{"formula": "Mo3Si", "sg": "Pm-3n, no. 223", "case": "vanadium diffusion via vacancies, occupying the Mo lattice site, associated with a missing Mo atom", "xc": "r2SCAN meta-GGA", "q_Bader(V) at the transition state [e]": 0.70, "V magnetic moment at the saddle point [Bohr magnetons]": 0.14, "transition-state relaxation volume [Å^3]": -4.4, "nearest vanadium-silicon distance at the transition state [Å]": 2.40, "nearest vanadium-molybdenum distance at the transition state [Å]": 2.41}
{"formula": "interstitial V in amorphous WSi2", "case": "starting positions at the largest voids, after relaxation, mean over sites", "xc": "r2SCAN meta-GGA", "remark": "a learned potential made the glass", "QTAIM charge of V at the saddle point of the hop with the smallest migration barrier [e]": 0.88, "Bader atomic volume of V at the saddle point of the lowest-barrier jump [Å^3]": 10.9, "atomic magnetic moment of V at the saddle of the minimum-barrier hop [Bohr magnetons]": 1.20, "nearest-neighbour distance of V at the saddle point of the lowest-barrier hop [Å]": 2.40}